Calculated properties

| crystal | case | functional | remark | ground-state intrinsic atomic orbital (IAO) charge on the sulfur atom [e] |
|---|---|---|---|---|
| Al0.25Ga0.75N(0001)–Al2O3 interface structure | added S atom (bonded to 3 Ga at 2.27 to 2.28 Å; 0.5 Å into the Al0.25Ga0.75N from the interface at the N face (000-1) of Al0.25Ga0.75N) at an N dangling bond (backed by three Ga) with S in place of the N (charge 0; 0.5 Å into the Al0.25Ga0.75N from the interface at the N face (000-1) of Al0.25Ga0.75N) in a stack | HSE06 | one small model of the interface; the glass has partly ordered | -0.19 |